{"compound": "LiAlCl4", "space_group": "I-4", "method": "derived from r2SCAN and from the RPA on the volume (on r2SCAN's orbitals)", "decrease in size with the random phase approximation [%]": 4.5}
{"compound": "CsAg", "space_group": "Pm-3m", "method": "derived from r2SCAN and from the RPA on the volume (on r2SCAN's orbitals)", "decrease in size with the random phase approximation [%]": 2.6}
{"compound": "silver sulfide", "space_group": "Cmcm, no. 63", "method": "derived from r2SCAN and from the RPA on the volume (on r2SCAN's orbitals)", "decrease in size with the random phase approximation [%]": 2.6}
{"compound": "AgAlI4", "space_group": "I-4, no. 82", "method": "derived from r2SCAN and from the RPA on the volume (on r2SCAN's orbitals)", "decrease in size with the random phase approximation [%]": 6.8}